DFT results

We ran r2SCAN meta-GGA on quaternary Heusler SnNiCoMn and found that its Mn 3d partial density of states at the Fermi level per eV per Mn atom is 0.14, its Co 3d partial density of states at the Fermi level per eV per Co atom is 0.12, its Ni 3d partial density of states at the Fermi level per eV per Ni atom is 0.25, its Sn 5s partial density of states at the Fermi level per eV per Sn atom is 0.034 and its Sn 5p partial density of states at the Fermi level per eV per Sn atom is 0.20.
When CoPt₁₅Zn₄ intermetallic (No. 123) is calculated with r2SCAN meta-GGA, the cell volume per atom is 14.7 Å3/atom.
When Mg₁₆CoAl₁₂ intermetallic (No. 8) is calculated with r2SCAN meta-GGA, the average Bader charge of Mg is 1.41 e, the average Bader charge of Co is -2.95 e and the average Bader charge of Al is -1.63 e.
When Zr6C2N (P-31m) is calculated with r2SCAN meta-GGA, the Zr 4d electron count per atom (filled states) is 2.8, the DOS-weighted average of E − EF over occupied Zr 4d states is -2.05 eV, the C 2p electron count per atom (filled states) is 3.3, the DOS-weighted average of E − EF over occupied C 2p states is -3.26 eV, the N 2p electron count per atom (filled states) is 4.1 and the DOS-weighted average of E − EF over occupied N 2p states is -4.77 eV.
We ran r2SCAN meta-GGA on the protactinium ruthenium boride PaRuB₄ (No. 65) and found that its Pa 6d partial density of states at the Fermi level per eV per Pa atom is 0.28, its Pa 5f partial density of states at the Fermi level per eV per Pa atom is 1.08, its Ru 4d partial density of states at the Fermi level per eV per Ru atom is 0.56 and its B 2p partial density of states at the Fermi level per eV per B atom is 0.11.
We ran r2SCAN meta-GGA on YAuAl₃ intermetallic (No. 107) and found that its energy width ΔE of the hyperbolic window is 0.00 eV and its mean imaginary part of the interband dielectric function from 800 to 2500 nm is 35.
We ran r2SCAN meta-GGA on Co2CuSi2 (P4/mbm) and found that its R at λ = 450 nm is 43 %, its R at λ = 550 nm is 47 %, its R at λ = 633 nm is 47 % and its R at λ = 650 nm is 47 %.
When MgAg6Ga4 (P-6m2) is calculated with r2SCAN meta-GGA, the heat of formation is -0.01 eV/atom.
We ran r2SCAN meta-GGA on BaLaIn₄ intermetallic (No. 216) and found that its average Bader charge of Ba is 1.03 e, its average Bader charge of La is 1.23 e and its average Bader charge of In is -0.57 e.
When the cesium chromium titanium sulfide Cs₂CrTiS₄ (No. 70) is calculated with r2SCAN+rVV10 shifted to the HSE06 gap, the refractive index for 589 nm light polarised parallel to the a-axis is 2.30, the b-axis refractive index at 589 nm is 1.87 and the index of refraction along c at a wavelength of 589 nm is 2.28.
When Ca₆CuIn₅ intermetallic (No. 65) is calculated with r2SCAN meta-GGA, the DOS at EF is 0.53 per eV per atom.
When HfFeCo₄ intermetallic (No. 216) is calculated with r2SCAN meta-GGA, the magnetisation μ0M is 1.35 T and the spin polarisation P(EF) is -30 %.